pristine (0001) facet of α-phase Al2O3, surface Al atom (bonded to 3 O, and to F of the adsorbate; 0.2 Å above the adsorbate-free surface's top heavy atom) beside intact adsorbed CHF3, adsorbed at a surface density of 0.73 × 10¹⁴ per cm² | HSE06 ΔSCF on r2SCAN+rVV10 geometries (remark: its lab check passed, but had no case like this) | ΔBE(Al 2p3/2) vs. the substrate peak: 0.43 eV